Simulation summary

HSE06 hybrid DFT predicts that Co on Ti's site in anatase TiO2 in I41/amd (charge +1, spin 1, about Cs symmetry, nucleus: Ti with 6 O at 1.93 to 1.97 Å, 3.72 Å from the atom with the most spin) (remark: not checked against measurements; a lower, rearranged state exists) has a quadrupole coupling eQVzz/h of ⁴⁷Ti of 10.7 MHz and a field-gradient asymmetry η of 0.05.

r²SCAN on HSE06 geometries predicts that the F–Ti complex (F(O)–Ti(Hf)) in hafnium zirconate in Pc, No. 7 (polar orthorhombic phase, Hf and Zr in alternate (001) planes, charge +2, spin 1/2, on the O site with 1 Hf and 2 Zr at a mean 2.11 Å, about C1 symmetry, nucleus: Ti with 6 O at 1.88 to 2.11 Å and 1 F at 2.44 Å, part of the defect, 2.1 Å from the atom with the most spin) (remark: not checked against measurements) has a quadrupole coupling eQVzz/h of ⁴⁷Ti of 46.8 MHz.

DD-PBE0 on HSE06 geometries predicts that Co on Ti's site in tetragonal SrTiO3 in I4/mcm (charge -1, spin 2, about C1 symmetry, nucleus: Ti with 6 O at 1.87 to 2.06 Å, 3.88 Å from the atom with the most spin) (remark: not checked against measurements; the ground state is unsure; some of the distortion may be the host's own; the sign means little, as η is near 1) has a quadrupole coupling eQVzz/h of ⁴⁷Ti of -4.89 MHz.

r²SCAN on HSE06 geometries gives Lu on Hf's site next to Ti on Hf's site in monoclinic HfO2 in P21/c (charge 0, spin 1/2, about C1 symmetry, nucleus: Ti with 7 O at 1.82 to 2.24 Å, part of the defect, 2.08 Å from the atom with the most spin) (remark: not checked against measurements) a quadrupole coupling eQVzz/h of ⁴⁷Ti of 21.1 MHz.